{"formula": "amorphous InGaZnO4", "case": "In atom (bonded to 4 O and 1 H; to 6 O without the defect; 1.95 Å from the defect) at an O vacancy holding two H (charge 0; as two H on metals; the missing O was bonded to 3 In and 1 Zn; nearest metals In at 2.1 Å, In at 2.3 Å, Zn at 2.3 Å, In at 2.4 Å and Zn at 2.9 Å)", "xc": "LAK on r²SCAN geometries", "remark": "such values missed their lab check, which had only other elements; a learned potential made the glass; includes a lasting rearrangement of the glass", "¹¹⁵In nuclear quadrupole coupling constant (C_Q) [MHz]": -205}
{"formula": "(101) face of alpha-cristobalite SiO2 carrying 4.9 hydroxyls per square nanometre as single silanols", "case": "C atom (in a molecule with no bond to the surface; bonded to 2 H and 2 C; one of 2 alike) of intact adsorbed BuOH, adsorbate coverage of 0.61 per nm²", "xc": "PBEsol ΔSCF on r²SCAN+rVV10 geometries", "remark": "not checked against measurements", "core-level C 1s binding-energy shift (relative to C bonded to 2 H and 2 C in gaseous BuOH, 1.52 and 1.52 Å from its heavy neighbours) [eV]": -0.19}